Ga3PAs2 (space group P3m1) / PBEsol / volume per atom 21.8 Å3/atom